{"compound": "Ba2NdAlO5", "space_group": "P21", "method": "DD-RSH-CAM", "remark": "4f levels left out", "calculated excess of the least direct gap over the band gap by DD-RSH-CAM [eV]": 0.03}